2H-WS₂, Coᵢ defect | r2SCAN+rVV10 | Co–S nearest-neighbour bond length for charge +1: 2.13 Å | Co–S nearest-neighbour bond length for charge 0: 2.10 Å
cubic CdS [F4̄3m], Co(Cd) defect | DFT-r2SCAN | Co–S nearest-neighbour bond length for charge +1: 2.28 Å | off-center displacement of Co (charge state +1): 0.02 Å | Co–S nearest-neighbour bond length for charge 0: 2.34 Å | off-center displacement of Co (charge state 0): 0.03 Å